r2SCAN predicts that SrNbH5 (space group Pnnm) has a volume of 11.1 Å³ per atom.
r²SCAN+U+rVV10 gives Cs2TlTiBr6 (space group P-1) an effective density of states at the valence band edge at 300 K of 1.3e+20 per cm³, an E(VB) − E(VB−1) in the spin channel of the valence-band maximum of 0.62 eV and an energy distance to the opposite-spin VBM of 0.69 eV.
r²SCAN+rVV10 predicts that Rb2Ag2MgCl6 (space group R-3m) has a volume of 27.9 Å³ per atom.
r²SCAN+U gives CuNi9O10 (space group P-1) an electron band mass of 6.50 m₀.
r2SCAN gives BaAu2Si2 (space group I4/mmm) an optical absorption per unit volume of a small spherical particle in water between 400 and 700 nm of 18 μm²/μm³ and an optical absorption per unit volume of a small spherical particle in water between 700 and 1350 nm of 8.2 μm²/μm³.
r2SCAN gives LaIrGe2 (space group Cmcm) an electric field gradient (EFG) V_zz at lanthanum nuclei of 4.11 ×10²¹ V/m², a η_Q(La) of 0.26, a magnitude of e²qQ/h at the La site of 20.5 MHz and a frequency of the uppermost La NQR line of 4.35 MHz.
HSE06 gives HT-TiPtGe (space group Pnma) a calculated band gap with SOC of 0.00 eV.
r2SCAN predicts that Sc5Ru4Zn (space group P4/mmm) has a ΔE_f of -0.57 eV/atom.